First-principles data

crystal; space group; method; remark; formation energy [eV per atom]
Zr6CuP2; P-62m; PBEsol; -; -0.80
Pd2USi2; I4/mmm; r2SCAN-L; doubtful: it includes the strain energy of another functional's geometry; -0.66